Calculated properties

| Compound | Symmetry | Case | Method | Result | measured |
|---|---|---|---|---|---|
| Ba2AgAu6 | I4/mmm | - | r²SCAN | calculated density 11.36 g/cm3; E<sub>compound</sub> − E<sub>competing</sub> phases 148 meV/atom; crystal binding energy relative to isolated atoms 3.49 eV atom⁻¹; N(E<sub>F</sub>) 0.23 per eV per atom | - |
| GaFe<sub>3</sub>O<sub>6</sub> | P-1 | - | r²SCAN+U | calculated density 5.03 g/cm3; E<sub>compound</sub> − E<sub>competing</sub> phases 29 meV/atom | - |
| Ni<sub>6</sub>WTa | Pmm2 | - | r²SCAN | calculated density 12.64 g/cm3; E<sub>compound</sub> − E<sub>competing</sub> phases -2 meV/atom; crystal binding energy relative to isolated atoms 5.69 eV atom⁻¹; N(E<sub>F</sub>) 0.56 per eV per atom | - |
| Ga3TiO6 | P-1 | - | r²SCAN+U | calculated density 5.38 g/cm3; E<sub>compound</sub> − E<sub>competing</sub> phases 27 meV/atom | - |
| Nb<sub>4</sub>P<sub>3</sub>N | P-6m2 | - | r²SCAN+rVV10 | calculated density 6.80 g/cm3; E<sub>compound</sub> − E<sub>competing</sub> phases 97 meV/atom; crystal binding energy relative to isolated atoms 6.42 eV atom⁻¹; N(E<sub>F</sub>) 0.22 per eV per atom | - |
| VRhTe<sub>2</sub> | P-3m1 | - | r²SCAN+rVV10 | calculated density 8.16 g/cm3; E<sub>compound</sub> − E<sub>competing</sub> phases 158 meV/atom; crystal binding energy relative to isolated atoms 4.29 eV atom⁻¹; N(E<sub>F</sub>) 0.71 per eV per atom | - |
| AlGa<sub>4</sub>Mn<sub>3</sub>Y<sub>4</sub> | R3m | - | r²SCAN | calculated density 5.78 g/cm3; E<sub>compound</sub> − E<sub>competing</sub> phases 128 meV/atom; crystal binding energy relative to isolated atoms 3.87 eV atom⁻¹; N(E<sub>F</sub>) 0.59 per eV per atom | - |
| Ni<sub>2</sub>CuO<sub>4</sub> | C2/c | - | r²SCAN+U | calculated density 5.76 g/cm3; E<sub>compound</sub> − E<sub>competing</sub> phases 52 meV/atom | - |
| MnAu2Sn3 | P3m1 | - | r²SCAN | calculated density 9.23 g/cm3; E<sub>compound</sub> − E<sub>competing</sub> phases 18 meV/atom; crystal binding energy relative to isolated atoms 3.47 eV atom⁻¹; N(E<sub>F</sub>) 0.27 per eV per atom | - |
| Co2Fe4O9 | P-3c1 | - | r²SCAN | calculated density 5.66 g/cm3; E<sub>compound</sub> − E<sub>competing</sub> phases 51 meV/atom; crystal binding energy relative to isolated atoms 5.09 eV atom⁻¹ | - |
| In<sub>2</sub>GeS<sub>5</sub> | C2/m | - | r²SCAN+rVV10 | calculated density 4.24 g/cm3; E<sub>compound</sub> − E<sub>competing</sub> phases 13 meV/atom; crystal binding energy relative to isolated atoms 3.71 eV atom⁻¹ | - |
| Ba2CuInS4 | C2 | - | r²SCAN | calculated density 4.64 g/cm3; E<sub>compound</sub> − E<sub>competing</sub> phases 112 meV/atom; crystal binding energy relative to isolated atoms 4.22 eV atom⁻¹ | - |
| WRuO<sub>6</sub> | P2<sub>1</sub>/c | - | r²SCAN+rVV10 | calculated density 6.63 g/cm3; E<sub>compound</sub> − E<sub>competing</sub> phases 115 meV/atom; crystal binding energy relative to isolated atoms 5.55 eV atom⁻¹; N(E<sub>F</sub>) 0.44 per eV per atom | - |
| CsFeO2 | Pbcm | - | r²SCAN+U | calculated density 4.88 g/cm3 | - |
| MnCuSbO<sub>4</sub> | P2/m | - | r²SCAN+U | calculated density 5.04 g/cm3 | - |
| CuLaBa<sub>3</sub>As<sub>4</sub> | P2<sub>1</sub>/c | - | r²SCAN | calculated density 5.34 g/cm3; E<sub>compound</sub> − E<sub>competing</sub> phases 52 meV/atom; crystal binding energy relative to isolated atoms 4.06 eV atom⁻¹ | - |
| Sn<sub>4</sub>Fe<sub>3</sub>V<sub>3</sub> | P4/mmm | - | r²SCAN | calculated density 7.32 g/cm3; E<sub>compound</sub> − E<sub>competing</sub> phases 267 meV/atom; crystal binding energy relative to isolated atoms 3.94 eV atom⁻¹; N(E<sub>F</sub>) 0.76 per eV per atom | - |
| SnF<sub>2</sub> | Pbcn | spin polarisation off | r²SCAN+rVV10 | calculated density 5.28 g/cm3; crystal binding energy relative to isolated atoms 4.19 eV atom⁻¹ | SnF2 (C2/c): cohesive energy = 3.81 eV per atom (heats of formation); SnF2 (monoclinic, C2/c): density = 4.85 g/cm³ |
| AuMnTiP | P2<sub>1</sub>/m | - | r²SCAN+rVV10 | calculated density 9.70 g/cm3; E<sub>compound</sub> − E<sub>competing</sub> phases 62 meV/atom; crystal binding energy relative to isolated atoms 4.73 eV atom⁻¹; N(E<sub>F</sub>) 0.29 per eV per atom | - |
| NiPa | P2<sub>1</sub>/m | - | r²SCAN | calculated density 13.80 g/cm3; crystal binding energy relative to isolated atoms 5.85 eV atom⁻¹; N(E<sub>F</sub>) 0.495 per eV per atom | - |
| CoY<sub>2</sub>Se<sub>2</sub>F<sub>4</sub> | Cm | - | r²SCAN+rVV10 | calculated density 5.54 g/cm3; E<sub>compound</sub> − E<sub>competing</sub> phases 33 meV/atom; crystal binding energy relative to isolated atoms 5.65 eV atom⁻¹; N(E<sub>F</sub>) 0.05 per eV per atom | - |
| NiAs<sub>2</sub>S<sub>4</sub> | Fd-3m | - | r²SCAN+rVV10 | calculated density 4.31 g/cm3; E<sub>compound</sub> − E<sub>competing</sub> phases 181 meV/atom; crystal binding energy relative to isolated atoms 3.44 eV atom⁻¹; N(E<sub>F</sub>) 0.47 per eV per atom | - |
| FeNi<sub>2</sub>F<sub>7</sub> | P-1 | - | r²SCAN+U | calculated density 4.44 g/cm3; E<sub>compound</sub> − E<sub>competing</sub> phases 11 meV/atom | - |
| HgBeTe2 | Pna21 | - | r²SCAN+rVV10 | calculated density 6.97 g/cm3; E<sub>compound</sub> − E<sub>competing</sub> phases 14 meV/atom; crystal binding energy relative to isolated atoms 2.71 eV atom⁻¹ | - |